r²SCAN+SOC run on Cr3Si-type Nb3Pt, Mo incorporated on the Pt sublattice (Mo(Pt)), on 1 of 8 sublattice sites finished: density of states within about 0.4 eV of the Fermi level = 0.919 states/eV per atom
HISS run on ordered Ba0.75Ca0.25 (space group #225), neutral vacant Ba site (Va(Ba)) (next to 4 Ba and 4 Ca), 32-atom supercell finished: density of states within about 0.4 eV of the Fermi level = 1.309 states/eV per atom
DFT (r2SCAN) run on ordered Mg2RuAl0.5In0.5 (space group #12) finished: density of states within about 0.4 eV of the Fermi level = 0.510 states/eV per atom, energy of mixing from Mg2RuIn and Mg2RuAl in the P63/mmc structure = 1.431 meV/atom
DFT-LDA run on NbWS2Se2 (space group P3m1), neutral Se vacancy (site 4 of 4), 48-atom cell finished: density of states within about 0.4 eV of the Fermi level = 0.329 states/eV per atom
DFT (r2SCAN) run on Ir-Zn-Al compound Ir2ZnAl (space group #123), neutral Al on the Zn site (Al(Zn)), 32-atom supercell finished: density of states within about 0.4 eV of the Fermi level = 0.226 states/eV per atom
DFT (r2SCAN) run on TiMoSe4 (titanium molybdenum selenide) (space group #8), neutral Se on the Mo site (Se(Mo)), 36-atom supercell finished: density of states within about 0.4 eV of the Fermi level = 0.412 states/eV per atom
hybrid DFT (HSE06) run on Rh-Sn compound Rh3Sn4 (space group #2) finished: density of states within about 0.4 eV of the Fermi level = 0.387 states/eV per atom
DFT (r2SCAN) run on TlAuSe (thallium gold selenide) (space group #12), Sb incorporated on the Se sublattice (Sb(Se)), on 1 of 12 sublattice sites finished: density of states within about 0.4 eV of the Fermi level = 0.119 states/eV per atom
DFT (r2SCAN) run on Ba-Pd-Ag compound Ba6PdAg5 (space group #12), neutral interstitial Pd (Pd(i)), 36-atom supercell finished: density of states within about 0.4 eV of the Fermi level = 0.702 states/eV per atom
DFT (r2SCAN) run on Be-Au compound Be12Au (space group #139), Cu incorporated on the Au sublattice (Cu(Au)), on 1 of 4 sublattice sites finished: density of states within about 0.4 eV of the Fermi level = 0.232 states/eV per atom
hybrid DFT (HSE06) run on RhGe4 (rhodium germanide) (space group #152) finished: density of states within about 0.4 eV of the Fermi level = 0.201 states/eV per atom
r²SCAN+SOC run on Pd3Pb2Se2 (space group R-3m), Ge substituting for Pb (6-fold site), 1 in 8 finished: density of states within about 0.4 eV of the Fermi level = 0.373 states/eV per atom
hybrid DFT (HSE06) run on Ti6Al2N (titanium aluminum nitride) (space group #225), neutral vacant Al site (Va(Al)), 36-atom supercell finished: density of states within about 0.4 eV of the Fermi level = 0.736 states/eV per atom
LAK run on Zr2NbTi3Ge2Si (space group #38) finished: density of states within about 0.4 eV of the Fermi level = 0.408 states/eV per atom
DFT (r2SCAN) run on Ca2Pt6Si3 (calcium platinum silicide) (space group #157), Sn incorporated on the Si sublattice (Sn(Si)), on 1 of 9 sublattice sites finished: density of states within about 0.4 eV of the Fermi level = 0.367 states/eV per atom
WC run on Hf-Co-Pt compound HfCoPt2 (space group #123) finished: density of states within about 0.4 eV of the Fermi level = 0.615 states/eV per atom, spin polarisation near the Fermi level = -55.56 %, largest spin moment on one atom = 0.828 μB